Calculated properties

When CrLiP2S7 [C2] is calculated with HSE06, the calculated direct gap Eg^dir is 3.04 eV. When Ti2SbSe2 [R-3m] is calculated with r2SCAN+rVV10, the density of states at the Fermi energy is 0.89 per eV per atom. When IrSi2 [Fm-3m] is calculated with r2SCAN, the imaginary dielectric function ε2 (interband only) at 0.5 eV is 60, the imaginary dielectric function ε2 (interband only) at 0.75 eV is 61, the imaginary dielectric function ε2 (interband only) at 1 eV is 21, the imaginary dielectric function ε2 (interband only) at 1.25 eV is 11, the imaginary dielectric function ε2 (interband only) at 1.5 eV is 7.8 and the imaginary dielectric function ε2 (interband only) at 2 eV is 5.4. We ran r2SCAN on Ti4PbS8 [R-3m] and found that its calculated electronic band gap is 0.00 eV.